Relaxed structures from a DFT study of the Zn vacancy at the threading screw (c-type) dislocation in ZnO (P63mc)

They can include metastable forms and reference structures, such as a clean host or a free molecule. Learned potentials proposed many of the starting structures, and made any amorphous part.

The defect in the dipole's cell (O336Zn335, charge +2, net moment 2 μB), relaxed in r2SCAN:
671
Lattice="17.7143 -19.567 2.6031 20.9673 19.567 -2.603 0 0 10.4225" pbc="T T T"
O 27.643 12.092 -1.511
O 17.987 12.181 -1.386
O 21.21 12.136 -1.272
O 24.438 12.107 -1.313
O 16.32 15.04 -1.34
Zn 14.754 10.295 -1.058
O 22.82 14.942 -1.108
O 19.572 14.983 -1.145
Zn 16.396 7.512 -0.863
Zn 27.698 10.208 -0.941
Zn 26.108 7.394 -0.811
Zn 17.987 10.296 -0.798
Zn 16.335 13.114 -0.847
O 21.185 17.762 -0.836
Zn 22.857 7.437 -0.669
Zn 19.609 7.464 -0.687
Zn 21.225 10.249 -0.691
Zn 24.472 10.219 -0.74
Zn 26.084 13.018 -0.722
Zn 24.493 4.636 -0.572
Zn 17.994 4.669 -0.594
Zn 22.841 13.031 -0.608
Zn 19.591 13.068 -0.644
Zn 21.236 4.662 -0.504
Zn 17.93 15.866 -0.513
Zn 21.203 15.832 -0.405
Zn 22.868 1.876 -0.248
O 5.136 4.655 -0.123
O 32.324 1.783 0.032
Zn 1.879 0.891 0.085
Zn 5.119 0.883 0.085
Zn 37.309 0.883 0.135
O 8.313 4.78 0.079
Zn 14.597 -0.893 0.177
Zn 27.561 -0.758 0.205
Zn 8.318 0.842 0.187
O 9.778 2.131 0.171
O 34.032 4.608 0.196
Zn 34.012 0.845 0.271
O 29.224 -1.807 0.409
O 9.999 7.483 0.416
Zn 16.341 -3.672 0.503
Zn 6.733 3.669 0.489
Zn 26.049 -3.654 0.584
O 11.649 4.666 0.603
O 11.603 10.302 0.576
O 30.947 -4.57 0.749
O 30.816 4.543 0.655
Zn 13.124 -3.606 0.843
Zn 11.544 1.546 0.751
Zn 8.29 6.591 0.848
O 13.22 7.495 0.787
Zn 32.507 3.524 0.898
Zn 9.834 3.933 0.923
O 29.251 7.379 0.878
O 14.81 10.321 0.925
Zn 27.641 -6.465 0.957
Zn 29.229 -3.68 1.045
O 27.638 10.199 1.039
O 8.274 -4.637 1.081
Zn 30.76 -0.336 1.059
O 13.438 2.01 1.084
O 27.741 4.463 1.15
O 14.839 4.713 1.133
O 16.43 7.496 1.119
O 16.384 13.179 1.135
Zn 11.557 -6.526 1.222
O 9.951 -1.738 1.204
O 29.543 1.383 1.193
Zn 11.546 6.551 1.216
O 26.078 7.359 1.171
O 24.45 10.23 1.242
O 18.016 10.318 1.183
Zn 30.916 6.404 1.3
O 22.851 7.416 1.314
O 19.621 7.451 1.295
O 21.229 10.263 1.289
O 19.61 13.113 1.335
O 26.039 13.063 1.261
Zn 9.944 -9.355 1.354
Zn 30.854 -6.448 1.366
O 5.088 -4.636 1.392
O 32.36 -1.635 1.38
O 18.003 4.621 1.388
O 24.492 4.563 1.414
Zn 13.144 9.369 1.389
O 22.829 13.069 1.372
Zn 9.966 -3.72 1.505
Zn 29.424 3.437 1.522
O 21.236 4.611 1.479
Zn 29.302 9.249 1.503
O 17.971 15.945 1.465
Zn 8.341 -6.542 1.595
O 6.702 -1.828 1.573
O 26.167 1.719 1.612
Zn 14.762 6.607 1.65
Zn 14.734 12.18 1.563
O 21.206 15.888 1.574
O 3.479 -1.822 1.731
O 35.608 -1.748 1.734
O 16.354 1.778 1.656
O 19.605 1.806 1.731
O 22.876 1.789 1.736
Zn 13.153 3.851 1.653
Zn 27.732 6.39 1.665
Zn 16.367 9.377 1.703
Zn 27.66 12.038 1.725
Zn 32.356 -3.592 1.775
Zn 26.076 9.243 1.771
Zn 17.949 12.179 1.837
Zn 16.277 15.017 1.849
Zn 17.979 6.534 1.89
Zn 24.476 6.479 1.92
Zn 19.589 9.339 1.878
Zn 22.838 9.302 1.905
Zn 24.451 12.087 1.914
Zn 6.746 -3.763 1.992
Zn 16.345 3.735 1.987
Zn 26.14 3.67 2.014
Zn 21.222 6.523 1.986
Zn 21.201 12.121 1.955
O 17.921 -0.991 2.069
O 21.203 -0.982 2.059
O 24.482 -1.003 2.1
O 1.875 0.97 2.069
O 5.141 0.973 2.075
O 37.282 0.985 2.118
Zn 19.556 14.939 2.082
Zn 22.82 14.895 2.118
Zn 3.492 -3.751 2.16
O 27.728 -1.094 2.21
O 14.556 -1.043 2.21
Zn 27.829 0.882 2.211
O 8.367 1.001 2.188
Zn 19.598 3.738 2.159
Zn 22.859 3.721 2.163
O 19.572 -3.756 2.35
Zn 8.238 -0.934 2.281
Zn 11.038 -0.652 2.256
Zn 14.639 0.963 2.28
O 33.965 1.036 2.28
O 19.594 -14.923 2.421
O 22.834 -3.755 2.379
Zn 5.105 -0.97 2.43
Zn 33.927 -0.941 2.421
Zn 24.513 0.944 2.444
Zn 17.971 0.95 2.438
Zn 21.183 17.69 2.383
O 16.324 -14.935 2.512
O 21.205 -6.532 2.543
O 16.314 -3.759 2.483
Zn 1.861 -0.962 2.479
Zn 37.27 -0.954 2.49
Zn 21.232 0.952 2.465
O 6.765 3.753 2.481
O 17.965 -12.144 2.609
O 21.217 -12.123 2.585
O 19.588 -9.333 2.621
O 17.959 -6.539 2.591
O 26.09 -3.752 2.566
O 24.438 -12.064 2.712
O 16.345 -9.357 2.732
O 22.827 -9.306 2.662
O 24.461 -6.528 2.656
O 11.54 1.105 2.679
O 14.711 -12.146 2.791
O 14.716 -6.588 2.796
O 13.071 -3.804 2.835
Zn 16.292 -1.814 2.836
Zn 19.566 -1.831 2.779
Zn 22.822 -1.829 2.803
Zn 3.504 1.821 2.792
O 8.361 6.574 2.826
O 26.088 -9.294 2.861
O 27.705 -6.481 2.939
Zn 6.721 1.824 2.902
Zn 35.675 1.807 2.918
O 32.417 3.684 2.892
O 9.96 3.85 2.875
Zn 17.981 -15.894 2.996
Zn 21.217 -15.891 2.977
O 13.092 -9.353 2.992
Zn 21.195 -4.628 3.049
O 29.332 -3.67 3.006
Zn 26.052 -1.823 2.964
O 11.462 -12.171 3.098
Zn 17.969 -4.633 3.1
Zn 5.11 4.635 3.097
Zn 14.749 -15.926 3.16
Zn 19.602 -13.091 3.163
Zn 22.823 -13.077 3.215
Zn 21.208 -10.265 3.248
Zn 19.594 -7.451 3.209
Zn 22.811 -7.428 3.248
O 11.483 -6.536 3.204
Zn 24.425 -4.625 3.155
O 30.886 -0.562 3.229
Zn 9.823 1.923 3.216
O 11.607 6.512 3.199
Zn 16.371 -13.103 3.262
Zn 17.993 -10.287 3.278
O 9.877 -9.354 3.333
Zn 16.388 -7.479 3.327
Zn 14.77 -4.692 3.297
Zn 32.478 1.79 3.329
O 30.847 6.429 3.287
Zn 24.419 -10.212 3.376
Zn 26.04 -7.413 3.444
O 30.919 -6.416 3.351
Zn 13.191 -1.945 3.395
Zn 29.219 -1.758 3.393
Zn 34.11 4.602 3.361
Zn 8.26 4.69 3.384
O 13.209 9.319 3.37
Zn 13.146 -13.115 3.508
Zn 14.765 -10.288 3.46
Zn 27.641 -4.591 3.472
O 9.767 -3.855 3.477
O 29.233 3.56 3.51
O 29.246 9.253 3.486
O 14.81 12.146 3.542
Zn 27.651 -10.213 3.642
Zn 13.16 -7.486 3.621
O 8.246 -6.577 3.576
O 13.144 3.596 3.62
O 14.792 6.475 3.625
Zn 9.93 7.468 3.634
O 27.652 6.411 3.651
O 16.406 9.312 3.681
O 27.629 12.069 3.706
Zn 11.545 -10.314 3.762
Zn 29.25 -7.394 3.775
Zn 11.543 -4.657 3.803
O 32.444 -3.475 3.76
O 26.038 9.25 3.753
Zn 11.542 10.282 3.808
O 18 12.148 3.818
O 16.387 14.992 3.831
O 30.807 0.777 3.893
Zn 30.917 4.559 3.864
Zn 11.481 4.66 3.855
O 24.442 6.44 3.9
O 18.003 6.477 3.87
O 19.611 9.306 3.858
O 22.832 9.285 3.885
O 21.219 12.122 3.937
O 24.44 12.105 3.896
Zn 9.942 -7.498 3.987
Zn 30.804 -4.573 4.008
O 6.676 -3.668 3.984
O 11.344 -1.368 3.974
O 26.062 3.589 4
O 16.374 3.654 3.966
O 21.22 6.48 3.965
Zn 13.13 7.465 4.032
O 3.46 -3.69 4.142
O 19.598 3.679 4.137
O 22.827 3.664 4.142
Zn 29.311 7.387 4.094
O 22.836 14.937 4.101
O 19.6 14.955 4.065
O 27.552 0.667 4.223
Zn 14.752 10.274 4.155
Zn 9.553 -2.164 4.345
O 8.184 -0.808 4.261
O 14.612 0.841 4.282
Zn 12.788 1.746 4.345
Zn 29.065 1.828 4.293
Zn 14.697 4.628 4.327
Zn 16.357 7.454 4.344
Zn 27.689 10.186 4.277
Zn 16.352 13.083 4.349
Zn 8.264 -4.794 4.355
O 5.057 -0.889 4.412
O 33.951 -0.811 4.424
O 17.939 0.892 4.416
O 21.196 0.892 4.445
O 24.422 0.86 4.424
Zn 27.722 4.594 4.366
Zn 26.096 7.392 4.396
Zn 17.979 10.265 4.408
O 21.221 17.75 4.368
O 1.842 -0.9 4.46
O 37.269 -0.886 4.471
Zn 19.594 7.449 4.521
Zn 22.852 7.426 4.54
Zn 21.223 10.236 4.518
Zn 24.469 10.218 4.469
Zn 26.081 13.024 4.489
Zn 5.094 -4.681 4.614
Zn 32.165 -1.695 4.602
Zn 17.95 4.65 4.618
Zn 24.482 4.612 4.632
Zn 19.596 13.044 4.564
Zn 22.843 13.026 4.603
Zn 21.216 4.653 4.704
Zn 17.961 15.829 4.7
O 16.341 -1.88 4.826
O 19.588 -1.877 4.762
O 22.849 -1.883 4.785
O 3.529 1.868 4.775
Zn 16.25 1.862 4.784
Zn 21.219 15.823 4.802
Zn 6.668 -1.891 4.892
O 26.14 -1.883 4.946
Zn 35.592 -1.833 4.898
Zn 26.076 1.809 4.87
O 6.827 1.859 4.888
Zn 19.563 1.878 4.946
O 35.677 1.882 4.906
O 17.971 -15.821 4.977
O 21.228 -15.822 4.959
O 21.217 -4.652 5.03
Zn 3.461 -1.894 4.966
Zn 22.822 1.87 4.962
O 14.716 -15.826 5.139
O 19.606 -13.042 5.143
O 17.96 -4.657 5.081
O 24.485 -4.649 5.138
O 10.152 1.886 5.146
O 5.167 4.646 5.082
O 16.351 -13.046 5.241
O 22.851 -13.026 5.198
O 21.225 -10.238 5.229
O 19.596 -7.448 5.19
O 22.848 -7.431 5.229
O 17.987 -10.265 5.257
O 16.376 -7.5 5.306
O 14.783 -4.784 5.28
O 29.502 -1.83 5.332
Zn 17.974 -0.889 5.289
Zn 21.213 -0.899 5.284
Zn 24.461 -0.901 5.327
Zn 1.896 0.894 5.296
Zn 5.156 0.884 5.301
Zn 37.328 0.894 5.342
O 32.526 2.084 5.335
O 34.118 4.728 5.345
Zn 17.968 -17.744 5.413
O 14.726 -10.262 5.44
O 24.47 -10.209 5.355
O 26.11 -7.42 5.425
O 13.319 -2.138 5.375
Zn 14.775 -0.849 5.392
Zn 8.497 0.885 5.392
O 8.419 4.66 5.355
O 13.102 -13.059 5.485
O 27.775 -4.613 5.454
Zn 27.78 -0.938 5.506
Zn 34.096 0.89 5.481
O 27.712 -10.229 5.622
O 13.096 -7.482 5.606
Zn 19.593 -3.681 5.581
Zn 22.828 -3.686 5.608
O 10.012 7.469 5.615
Zn 16.373 -14.952 5.744
Zn 19.604 -14.946 5.651
O 11.489 -10.298 5.746
Zn 16.361 -3.674 5.693
Zn 6.754 3.663 5.721
Zn 17.997 -12.146 5.841
Zn 21.212 -12.121 5.816
O 29.336 -7.427 5.756
Zn 17.989 -6.493 5.815
Zn 21.208 -6.484 5.776
O 11.445 -4.666 5.802
Zn 26.065 -3.686 5.79
O 11.638 4.661 5.828
O 11.603 10.285 5.789
Zn 19.602 -9.308 5.851
Zn 22.815 -9.287 5.898
Zn 24.439 -6.48 5.892
O 30.786 4.608 5.858
Zn 14.77 -12.149 6.008
Zn 24.409 -12.083 5.957
Zn 16.394 -9.354 5.964
O 9.872 -7.493 5.972
Zn 14.804 -6.597 6.043
O 30.955 -4.603 5.987
Zn 11.551 -1.553 5.951
Zn 8.343 6.506 6.045
O 13.207 7.471 6.011
Zn 26.047 -9.28 6.092
Zn 13.26 -3.94 6.124
Zn 30.915 1.536 6.114
Zn 9.967 3.597 6.064
O 29.233 7.433 6.077
O 14.808 10.296 6.135
Zn 13.155 -9.358 6.218
Zn 27.667 -6.457 6.162
Zn 29.285 -3.552 6.222
Zn 32.604 3.877 6.177
Zn 11.55 -12.176 6.328
O 8.254 -4.715 6.333
O 9.659 -2.012 6.294
O 29.037 1.901 6.252
O 14.813 4.632 6.301
O 27.623 4.634 6.348
O 16.412 7.466 6.323
O 27.646 10.256 6.257
O 16.414 13.107 6.334
Zn 11.546 -6.554 6.405
O 13.139 1.733 6.415
O 26.039 7.431 6.378
O 18.017 10.285 6.389
Zn 11.531 6.519 6.452
Zn 30.903 6.487 6.503
O 19.617 7.448 6.504
O 22.837 7.432 6.521
O 21.229 10.264 6.499
O 24.442 10.258 6.45
O 19.621 13.093 6.546
O 26.053 13.086 6.47
Zn 9.945 -9.371 6.559
Zn 30.85 -6.474 6.586
O 5.093 -4.629 6.597
O 32.454 -1.699 6.614
O 17.996 4.629 6.603
O 24.451 4.595 6.614
Zn 13.144 9.346 6.601
O 22.838 13.076 6.583
Zn 13.123 3.714 6.722
O 21.225 4.619 6.687
Zn 29.305 9.297 6.718
O 18.004 15.913 6.686
Zn 8.33 -6.612 6.842
O 16.384 1.822 6.782
Zn 14.747 6.534 6.824
Zn 14.742 12.155 6.77
O 21.23 15.885 6.783
Zn 9.939 -3.857 6.854
Zn 32.429 -3.685 6.922
O 3.5 -1.818 6.95
O 6.742 -1.785 6.867
O 35.703 -1.802 6.889
O 19.601 1.816 6.931
O 22.847 1.802 6.947
O 26.094 1.755 6.854
Zn 29.285 3.765 6.871
Zn 27.692 6.519 6.91
Zn 16.362 9.346 6.905
Zn 27.701 12.109 6.933
Zn 26.077 9.305 6.989
Zn 17.974 6.539 7.1
Zn 24.464 6.504 7.129
Zn 19.597 9.33 7.09
Zn 22.843 9.313 7.115
Zn 17.976 12.134 7.054
Zn 24.468 12.11 7.126
Zn 16.358 14.907 7.098
Zn 6.749 -3.742 7.195
Zn 26.096 3.709 7.214
Zn 16.341 3.755 7.207
Zn 21.219 6.527 7.196
Zn 21.219 12.118 7.168
O 17.948 -0.979 7.279
O 21.211 -0.977 7.268
O 24.472 -0.991 7.311
O 1.899 0.972 7.28
O 5.175 0.985 7.287
O 37.315 0.974 7.328
Zn 19.597 14.915 7.294
Zn 22.849 14.901 7.33
O 17.973 -17.696 7.396
Zn 3.502 -3.749 7.377
O 14.724 -1.005 7.394
O 8.537 1.038 7.427
Zn 19.593 3.743 7.363
Zn 22.844 3.732 7.377
Zn 8.454 -0.968 7.492
O 27.802 -1.038 7.524
Zn 12.042 0.653 7.46
Zn 14.845 0.93 7.487
Zn 27.771 0.967 7.526
O 34.066 1 7.466
O 19.615 -14.922 7.633
O 19.587 -3.752 7.563
O 22.842 -3.757 7.59
Zn 34.157 -0.951 7.642
Zn 31.316 -0.651 7.612
Zn 17.978 0.962 7.636
Zn 21.233 17.682 7.603
O 16.357 -14.916 7.725
O 16.332 -3.759 7.685
Zn 1.883 -0.96 7.693
Zn 5.129 -0.956 7.655
Zn 37.324 -0.964 7.699
Zn 21.216 0.955 7.676
Zn 24.47 0.953 7.665
O 6.781 3.754 7.702
O 17.985 -12.136 7.821
O 21.237 -12.129 7.797
O 19.601 -9.335 7.832
O 17.971 -6.54 7.798
O 21.216 -6.536 7.755
O 26.095 -3.754 7.771
O 24.479 -12.11 7.935
O 16.363 -9.343 7.943
O 22.845 -9.322 7.877
O 24.466 -6.528 7.871
O 11.553 -1.107 7.877
O 14.748 -12.102 7.989
O 14.737 -6.576 8.022
Zn 19.583 -1.828 7.996
Zn 22.823 -1.833 8.013
O 30.902 1.132 8.01
Zn 3.531 1.828 7.998
O 8.377 6.582 8.022
O 26.092 -9.309 8.071
O 27.708 -6.508 8.144
O 13.133 -3.854 8.076
Zn 16.368 -1.83 8.107
Zn 26.061 -1.817 8.106
Zn 6.801 1.807 8.054
O 10.023 3.796 8.057
O 32.5 3.8 8.129
Zn 18 -15.889 8.208
Zn 21.238 -15.89 8.187
O 13.1 -9.336 8.2
O 29.332 -3.677 8.234
Zn 35.738 1.82 8.151
O 11.476 -12.138 8.313
Zn 17.987 -4.637 8.303
Zn 21.206 -4.632 8.261
Zn 5.127 4.629 8.318
Zn 14.772 -15.888 8.358
Zn 19.617 -13.09 8.376
Zn 22.839 -13.087 8.431
Zn 19.603 -7.454 8.421
O 11.485 -6.513 8.39
Zn 24.431 -4.624 8.371
Zn 13.267 -1.928 8.418
O 11.606 6.529 8.434
Zn 16.388 -13.085 8.471
Zn 18.005 -10.283 8.493
Zn 21.219 -10.27 8.461
O 9.881 -9.317 8.542
Zn 22.82 -7.44 8.459
Zn 32.656 1.895 8.547
Zn 8.323 4.684 8.519
O 30.849 6.45 8.484
Zn 24.436 -10.248 8.584
Zn 16.408 -7.475 8.553
O 30.918 -6.453 8.569
Zn 14.833 -4.694 8.586
Zn 9.897 1.936 8.613
Zn 34.194 4.656 8.649
O 13.209 9.345 8.582
Zn 13.191 -13.025 8.728
Zn 14.78 -10.255 8.675
Zn 26.04 -7.429 8.651
Zn 27.639 -4.621 8.65
O 13.32 3.843 8.695
O 29.248 9.259 8.699
Zn 13.162 -7.467 8.824
O 8.298 -6.478 8.818
O 9.946 -3.6 8.824
Zn 29.144 -1.833 8.754
O 29.3 3.531 8.834
O 14.84 6.567 8.807
O 14.807 12.169 8.752
Zn 27.651 -10.236 8.853
O 32.558 -3.67 8.896
O 27.667 6.404 8.89
Zn 9.929 7.476 8.854
O 16.418 9.355 8.887
Zn 11.549 -10.278 8.978
Zn 29.247 -7.415 8.995
Zn 11.547 4.648 9.026
O 26.046 9.257 8.97
Zn 11.539 10.296 9.016
Zn 11.609 -4.665 9.055
Zn 30.962 4.591 9.103
O 18.017 6.494 9.084
O 24.446 6.458 9.11
O 19.611 9.321 9.073
O 22.831 9.295 9.097
Zn 9.961 -7.467 9.219
Zn 30.837 -4.598 9.184
O 6.714 -3.659 9.174
O 11.744 1.345 9.19
O 26.07 3.646 9.195
O 16.411 3.658 9.199
O 21.228 6.488 9.177
Zn 13.146 7.486 9.225
O 19.627 3.68 9.345
Zn 29.322 7.396 9.322
O 3.49 -3.687 9.357
O 30.86 -1.096 9.408
O 22.847 3.672 9.359
Zn 8.392 -4.634 9.529
O 8.474 -0.847 9.496
O 14.906 0.799 9.468
O 27.782 0.879 9.514
Zn 10.29 -1.757 9.562
O 5.148 -0.898 9.634
O 34.106 -0.875 9.608
O 18.031 0.881 9.618
O 24.494 0.885 9.648
Zn 29.648 1.692 9.592
Zn 13.532 2.15 9.559
Zn 27.775 4.561 9.594
Zn 14.822 4.78 9.577
O 1.886 -0.905 9.674
O 37.322 -0.898 9.681
O 21.246 0.892 9.657
Zn 5.142 -4.657 9.829
Zn 32.55 -2.015 9.901
Zn 6.838 -1.869 9.998
O 19.562 -1.876 9.979
O 22.827 -1.879 9.995
O 3.503 1.87 9.981
O 6.753 1.875 10.045
Zn 26.152 1.88 10.04
O 16.266 -1.867 10.093
O 26.081 -1.872 10.097
O 35.633 1.842 10.134
Zn 16.42 1.881 10.104
O 17.984 -15.82 10.19
O 21.241 -15.815 10.169
O 21.204 -4.649 10.242
Zn 3.526 -1.886 10.169
Zn 35.701 -1.883 10.175
Zn 19.627 1.886 10.17
O 14.732 -15.82 10.344
O 17.933 -4.649 10.287
O 12.946 -1.895 10.345
O 19.606 -13.035 10.356
O 22.853 -13.03 10.412
O 21.22 -10.235 10.44
O 19.582 -7.441 10.402
O 22.84 -7.427 10.439
O 24.477 -4.638 10.353
O 16.355 -13.037 10.453
O 17.973 -10.246 10.472
O 16.337 -7.452 10.53
Zn 17.935 -0.892 10.507
Zn 21.19 -0.899 10.499
Zn 24.422 -0.886 10.538
Zn 17.995 -17.743 10.625
O 24.466 -10.212 10.563
O 26.095 -7.425 10.633
O 14.676 -4.664 10.556
O 27.727 -4.628 10.637
O 13.125 -13.03 10.706
O 14.726 -10.243 10.654
O 27.71 -10.221 10.836
O 13.08 -7.469 10.805
Zn 19.576 -3.683 10.792
Zn 22.816 -3.683 10.821
Zn 19.616 -14.94 10.863
Zn 16.393 -14.943 10.952
Zn 21.217 -12.119 11.027
O 11.488 -10.284 10.957
O 29.328 -7.406 10.977
Zn 17.977 -6.483 11.034
Zn 21.2 -6.482 10.986
O 11.451 -4.664 11.029
Zn 17.999 -12.131 11.052
Zn 19.599 -9.302 11.064
Zn 22.814 -9.286 11.106
Zn 24.431 -6.474 11.099
Zn 14.792 -12.12 11.235
Zn 24.421 -12.091 11.155
Zn 16.384 -9.315 11.178
O 9.882 -7.476 11.197
Zn 14.75 -6.513 11.242
Zn 26.039 -9.283 11.302
Zn 13.153 -9.335 11.433
Zn 11.554 -12.161 11.54
O 17.954 -17.702 12.608
